HSE06 gives C on O's site next to N on O's site in monoclinic HfO2 (space group P21/c) (charge 0, spin 1/2, on the O site with 4 Hf at a mean 2.20 Å and the O site with 3 Hf at a mean 2.08 Å, about C1 symmetry, nucleus: Hf with 5 O at 2.02 to 2.40 Å, 1 N at 2.09 Å and 1 C at 2.17 Å, 2.17 Å from the atom with the most spin) (remark: this charge is never the stable one; the isotropic part lacks core polarization) an isotropic hyperfine coupling constant of ¹⁷⁷Hf of -11.3 MHz and an axial part (A∥ − A_iso)/2 of the ¹⁷⁷Hf hyperfine tensor of 0.35 MHz.